Computed values

DFT-HSE06 gives a LaMoO4(010) slab (C2/c) (2 O termination above La, from the bulk band edges) an ionization energy of 5.20 eV.

DFT-r2SCAN gives a BaN8Si6(010) slab (Imm2) (2 N termination above N, from the bulk band edges) an ionization energy of 6.10 eV.

r2SCAN+rVV10 predicts that an Ag2In2S3Te(001) slab (C2) (S termination above In, from the bulk band edges) has an ionization energy of 5.97 eV.

DFT-r2SCAN gives a FMoO4Sm(10-2) slab (P2_1/c) (O termination above F and 2 O, from the bulk band edges) (remark: 4f levels left out) an ionization energy of 8.05 eV.

DFT-r2SCAN gives an AgAsO5Ti(11-1) slab (C2/c) (Ag termination above O, from the bulk band edges) an ionization energy of 6.84 eV.

r2SCAN+U predicts that a F4InV(31-1) slab (C2/c) (F termination above F and F, from the bulk band edges) has an ionization energy of 5.14 eV.

DFT-r2SCAN predicts that a GaIn3N4(11-1) slab (Cm) (In2N2 termination above InGaN2, from the bulk band edges) has an ionization energy of 4.93 eV.

r2SCAN+rVV10 gives a MnS4Se2W2(100) slab (Pc) (S termination above W, S and S, from the bulk band edges) an ionization energy of 4.89 eV.

r2SCAN+rVV10 gives a LiBH4·H2O(100) slab (P2_1/c) (H termination above H and H, from the bulk band edges) an ionization energy of 7.48 eV.

DFT-r2SCAN gives a BiCuPtS3(010) slab (P2_12_12_1) (BiCuPtS3 termination above BiCuPtS3, from the bulk band edges) an ionization energy of 5.25 eV.

DFT-HSE06 predicts that a BaCrF6(11-1) slab (C2/m) (2 F termination above BaCrF2, from the bulk band edges) has an ionization energy of 9.59 eV.

DFT-r2SCAN predicts that a LaMg2N4Nb(010) slab (Pmn2_1) (Mg2N2 termination above N, from the bulk band edges) has an ionization energy of 4.86 eV.